Simulation summary

the La-Os-Ir-Ga compound La3OsIr2Ga3 (#189) was studied in r²SCAN, where its formation enthalpy equals -0.65 eV atom⁻¹.
Mg2ScRuO6 (magnesium scandium ruthenium oxide) (#1) was studied in r²SCAN, where its formation enthalpy equals -2.52 eV atom⁻¹.
Within r²SCAN+rVV10, YZrI6 (P-1) is found to have a formation enthalpy of -1.34 eV atom⁻¹.
InNbS2 (P-6m2) was studied in r²SCAN, where its formation enthalpy equals -1.01 eV atom⁻¹.
NiTeO4 (#13) was studied in r²SCAN, where its formation enthalpy equals -1.11 eV atom⁻¹.
When In(OH)3 (Im-3) is measured, the formation enthalpy is -895 kJ/mol (298 K). Within r²SCAN, indium trihydroxide (#9) is found to have a formation enthalpy of -1.35 eV atom⁻¹.
Cr2Pt4Ge (chromium platinum germanide) (#139) was studied in PBE, where its formation enthalpy equals -0.34 eV atom⁻¹.
Within PBE, the Eu-Ga compound EuGa2 (#141) is found to have a formation enthalpy of -0.55 eV atom⁻¹.
Within r²SCAN, SrMnCuGe2 (strontium manganese copper germanide) (#131) is found to have a formation enthalpy of -0.45 eV atom⁻¹.
the Ca-Pd-Al compound Ca2Pd6Al11 (#166) was studied in r²SCAN, where its formation enthalpy equals -0.68 eV atom⁻¹.
Ba2Mn2SbAs3 (#44) was studied in r²SCAN+rVV10, where its formation enthalpy equals -0.97 eV atom⁻¹.
the Zr-Al-Pb compound Zr4Al2Pb (#65) was studied in r²SCAN, where its formation enthalpy equals -0.39 eV atom⁻¹.